Computed values

Compound & Symmetry & Theory & Remark & Result \\
\hline
ordered Mg$_2$In$_{2.5}$Ga$_{0.5}$ & P$\bar{1}$ & r²SCAN+rVV10 & - & elongation of the equilibrium crystal shape 1.06; equilibrium morphology flatness 1.03; area fraction of the dominant facet family in the Wulff shape 21 %; Wulff-averaged surface energy 0.638 J m-2; formation energy E$_f$ of 5 nm NPs 0.027 eV/atom; equilibrium morphology sphericity 0.91 \\
MnP-type zirconium monotelluride & Pnma & r²SCAN+rVV10 & - & elongation of the equilibrium crystal shape 1.08; equilibrium morphology flatness 1.012; area fraction of the dominant facet family in the Wulff shape 46 %; Wulff-averaged surface energy 1.02 J m-2; formation energy E$_f$ of 5 nm NPs -0.837 eV/atom; equilibrium morphology sphericity 0.92 \\
Sc$_6$AsS$_3$ & P2$_1$/m & r2SCAN & - & elongation of the equilibrium crystal shape 1; equilibrium morphology flatness 1.01; area fraction of the dominant facet family in the Wulff shape 20 %; Wulff-averaged surface energy 1.011 J m-2; formation energy E$_f$ of 5 nm NPs -1.408 eV/atom; equilibrium morphology sphericity 0.92 \\
Hf$_2$TiO$_6$ & P4$_2$/mnm & r2SCAN & - & elongation of the equilibrium crystal shape 1.48; equilibrium morphology flatness 1; area fraction of the dominant facet family in the Wulff shape 60 %; Wulff-averaged surface energy 1.132 J m-2; formation energy E$_f$ of 5 nm NPs -3.479 eV/atom; equilibrium morphology sphericity 0.88 \\
Na$_2$Sn$_3$I$_8$ & C2/m & r²SCAN+rVV10 & with most of the surface rearranged & elongation of the equilibrium crystal shape 1.044; equilibrium morphology flatness 1.44; area fraction of the dominant facet family in the Wulff shape 21 %; Wulff-averaged surface energy 0.17 J m-2; formation energy E$_f$ of 5 nm NPs -0.730 eV/atom; equilibrium morphology sphericity 0.92 \\
Nb3AsTe3 & P63/m & r2SCAN & - & elongation of the equilibrium crystal shape 1; equilibrium morphology flatness 1.01; area fraction of the dominant facet family in the Wulff shape 78 %; Wulff-averaged surface energy 0.67 J m-2; formation energy E$_f$ of 5 nm NPs -0.504 eV/atom; equilibrium morphology sphericity 0.93 \\
La$_2$Rh$_7$ & R$\bar{3}$m & r2SCAN & - & elongation of the equilibrium crystal shape 1; equilibrium morphology flatness 1.07; area fraction of the dominant facet family in the Wulff shape 18 %; Wulff-averaged surface energy 1.706 J m-2; formation energy E$_f$ of 5 nm NPs -0.246 eV/atom; equilibrium morphology sphericity 0.96 \\
Ti$_2$V$_2$C$_3$ & C2/m & r²SCAN+rVV10 & - & elongation of the equilibrium crystal shape 1.03; equilibrium morphology flatness 1.053; area fraction of the dominant facet family in the Wulff shape 63 %; Wulff-averaged surface energy 2.52 J m-2; formation energy E$_f$ of 5 nm NPs -0.596 eV/atom; equilibrium morphology sphericity 0.84 \\
Mg3MnTe4 & P-4m2 & r²SCAN+rVV10 & - & elongation of the equilibrium crystal shape 1; equilibrium morphology flatness 1.01; area fraction of the dominant facet family in the Wulff shape 66 %; Wulff-averaged surface energy 0.48 J m-2; formation energy E$_f$ of 5 nm NPs -0.773 eV/atom; equilibrium morphology sphericity 0.91 \\
Zr$_3$O & R32 & r²SCAN+rVV10 & - & elongation of the equilibrium crystal shape 1.05; equilibrium morphology flatness 1; Wulff-averaged surface energy 2.10 J m-2; formation energy E$_f$ of 5 nm NPs -1.262 eV/atom; equilibrium morphology sphericity 0.96 \\
Sn5Te7 & C2/m & r²SCAN+rVV10 & with most of the surface rearranged & elongation of the equilibrium crystal shape 1.28; equilibrium morphology flatness 1.24; area fraction of the dominant facet family in the Wulff shape 25 %; Wulff-averaged surface energy 0.324 J m-2; formation energy E$_f$ of 5 nm NPs -0.117 eV/atom; equilibrium morphology sphericity 0.92 \\
Ti$_3$Co$_4$Ga & R$\bar{3}$m & r2SCAN & - & elongation of the equilibrium crystal shape 1; equilibrium morphology flatness 1.02; Wulff-averaged surface energy 2.46 J m-2; formation energy E$_f$ of 5 nm NPs -0.214 eV/atom; equilibrium morphology sphericity 0.95 \\
Pr$_{12}$Ni$_6$Cd & Im$\bar{3}$ & r²SCAN+rVV10 & - & elongation of the equilibrium crystal shape 1; equilibrium morphology flatness 1; Wulff-averaged surface energy 1.13 J m-2; formation energy E$_f$ of 5 nm NPs 0.025 eV/atom; equilibrium morphology sphericity 0.98; relative area of the {100} form in the equilibrium morphology 12.5 % \\
Zr$_3$InS & Cmcm & r²SCAN+rVV10 & - & elongation of the equilibrium crystal shape 1.13; equilibrium morphology flatness 1.027; area fraction of the dominant facet family in the Wulff shape 44 %; Wulff-averaged surface energy 1.61 J m-2; formation energy E$_f$ of 5 nm NPs -0.711 eV/atom; equilibrium morphology sphericity 0.93 \\
Sr$_4$Ti$_4$O$_{11}$ & Amm2 & r2SCAN & with most of the surface rearranged & elongation of the equilibrium crystal shape 1.04; equilibrium morphology flatness 1.069; area fraction of the dominant facet family in the Wulff shape 33 %; Wulff-averaged surface energy 1.13 J m-2; formation energy E$_f$ of 5 nm NPs -3.206 eV/atom; equilibrium morphology sphericity 0.96 \\
Hf$_4$N$_3$ & R3m & r²SCAN+rVV10 & - & elongation of the equilibrium crystal shape 1.08; equilibrium morphology flatness 1; area fraction of the dominant facet family in the Wulff shape 49 %; Wulff-averaged surface energy 2.32 J m-2; formation energy E$_f$ of 5 nm NPs -1.475 eV/atom; equilibrium morphology sphericity 0.93 \\
LiNb$_2$Te$_4$ & P3m1 & r2SCAN & - & elongation of the equilibrium crystal shape 1; area fraction of the dominant facet family in the Wulff shape 90 % \\
Lu$_4$Hf$_3$O$_{12}$ & P$\bar{1}$ & r²SCAN+rVV10 & - & elongation of the equilibrium crystal shape 1.07; equilibrium morphology flatness 1.07; area fraction of the dominant facet family in the Wulff shape 26 %; Wulff-averaged surface energy 1.35 J m-2; formation energy E$_f$ of 5 nm NPs -3.764 eV/atom; equilibrium morphology sphericity 0.859 \\
alpha-pentatantalum trisilicide & - & r2SCAN & - & elongation of the equilibrium crystal shape 1.01; equilibrium morphology flatness 1; area fraction of the dominant facet family in the Wulff shape 44.9 %; Wulff-averaged surface energy 2.54 J m-2; formation energy E$_f$ of 5 nm NPs -0.355 eV/atom; equilibrium morphology sphericity 0.96 \\
Nb$_{10}$C$_7$ & C2/m & r²SCAN+rVV10 & - & elongation of the equilibrium crystal shape 1.06; equilibrium morphology flatness 1.001; area fraction of the dominant facet family in the Wulff shape 50 %; Wulff-averaged surface energy 2.54 J m-2; formation energy E$_f$ of 5 nm NPs -0.348 eV/atom; equilibrium morphology sphericity 0.86 \\
thoreaulite (SnTa$_2$O$_6$) & - & r2SCAN & - & elongation of the equilibrium crystal shape 1.04; equilibrium morphology flatness 1.63; area fraction of the dominant facet family in the Wulff shape 42 %; Wulff-averaged surface energy 0.70 J m-2; formation energy E$_f$ of 5 nm NPs -2.665 eV/atom; equilibrium morphology sphericity 0.861 \\
Ca$_3$Bi$_2$Sb & P6$_3$/mcm & r²SCAN+rVV10 & - & elongation of the equilibrium crystal shape 1; equilibrium morphology flatness 1.05; area fraction of the dominant facet family in the Wulff shape 57 %; Wulff-averaged surface energy 0.63 J m-2; formation energy E$_f$ of 5 nm NPs -0.814 eV/atom; equilibrium morphology sphericity 0.93 \\
MnSiO3 & C2/c & r²SCAN+U & - & elongation of the equilibrium crystal shape 1.256; equilibrium morphology flatness 1.21; area fraction of the dominant facet family in the Wulff shape 52 %; Wulff-averaged surface energy 0.97 J m-2; formation energy E$_f$ of 5 nm NPs -2.610 eV/atom; equilibrium morphology sphericity 0.88 \\
Y4Al2O9 & P21/c & r2SCAN & - & elongation of the equilibrium crystal shape 1.18; equilibrium morphology flatness 1.14; area fraction of the dominant facet family in the Wulff shape 60 %; Wulff-averaged surface energy 1.201 J m-2; formation energy E$_f$ of 5 nm NPs -3.554 eV/atom; equilibrium morphology sphericity 0.86 \\